Task: estimate the DFT-r2SCAN result for hexagonal intermetallic Nb₅CuSn₃ [P6₃/mcm, No. 193].
Answer: crystal density 8.90 g/cc, energy above the lowest-energy combination of other phases 3 meV atom⁻¹, cohesive energy E_c 5.27 eV/atom and electronic density of states at the Fermi level N(E_F) 0.50 per eV per atom

Task: estimate the DFT-HSE06 result for HfPS [Immm] (temperature: 300) (remark: without scattering by electrons; metallic, and in good metals electrons carry most of the heat; the lattice part leaves out scattering by electrons, so may be too high).
Answer: phonon thermal conductivity in the direction of highest conductivity at room temperature from HSE06 Boltzmann transport calculations 21.47 W/m·K, isotopically pure mean κ_L at room temperature (HSE06, BTE) 19.14 W/m·K, κ_L along a at room temperature (HSE06, BTE) 21.22 W/m·K, κ_ph,b (300 K, HSE06 BTE) 21.47 W/m·K and lattice thermal conductivity along the c axis at room temperature (BTE, HSE06) 13.49 W/m·K